{"formula": "rhombohedral C2O6SrZn", "sg": "R-3", "case": "S atom occupying an O lattice site (S_O), 1 in 24", "xc": "HSE06", "lattice parameter a [Å]": 4.925, "lattice parameter c [Å]": 17.04, "average distance from the dopant site to its nearest neighbor [Å]": 1.732, "per-atom volume change ΔV/V_0 [%]": 2.923}
{"formula": "hexagonal tantalum nitride TaN", "sg": "P-62m", "case": "Cr atom occupying a Ta lattice site (Cr_Ta) (6-fold site), 16.7% Cr", "xc": "PBEsol+DMFT", "remark": "doubtful: the cells may differ in a second way, such as a distortion that only some of them made, so their differences needn't come from the stated change", "largest persistent d-electron local moment in the paramagnet [μB]": 1.066, "largest instantaneous d-shell moment m_inst [μB]": 2.119}